compound	symmetry	method	lattice parameter along the a axis [Å]	lattice parameter b [Å]	c-axis lattice parameter [Å]	mass density [g/cm3]	nearest-neighbor distance averaged over all atoms [Å]	β (conventional cell) [deg]
HfPdSe4	P2/m, monoclinic	rev-vdW-DF2	5.879	3.752	6.170	7.334	2.588	91.52